crystal, functional, C-H distance in the transition state (breaking bond) [Å], magnitude of the transition state's imaginary frequency (rigid slab) [cm-1], net Bader charge on the adsorbate in the transition state [e], zero-point correction to the forward barrier [eV]
bond scission of adsorbed CHNH₂ that gives CNH₂* and H* on ruthenium (101̄1), rev-vdW-DF2, 1.49, 763, -0.33, -0.15